{"compound": "(110)-oriented Mg4Se3S surface", "space_group": "No. 31", "system": "MgSe-terminated, with MgSe and MgSe beneath, from the bulk band edges", "method": "r2SCAN+rVV10", "ionization potential (IP) [eV]": 6.6}
{"compound": "BiInTeS2", "space_group": "P21/m", "system": "N on S's site, site 2e at 0.95 0.25 0.12", "method": "hybrid DFT (HSE06)", "ε(+1/0) − E_v [eV]": 0.16, "E_c − ε(+1/0) [eV]": 1.45, "ε(0/−1) − E_v [eV]": 0.31, "E_c − ε(0/−1) [eV]": 1.30}
{"compound": "4H-AlN", "space_group": "No. 186", "system": "silicon substitutional on nitrogen (SiN), site 2a at 0 0 0.31, in the growth that favours it most", "method": "r2SCAN with HSE06 band edges", "remark": "further charges may be stable", "defect formation energy E^f for a mid-gap Fermi level [eV]": 5.90}
{"compound": "TbAgAs2", "space_group": "Pnma", "system": "(100) surface, ending in half a plane of As over Tb", "method": "DFT (r2SCAN)", "specific surface energy [J/m2]": 1.0}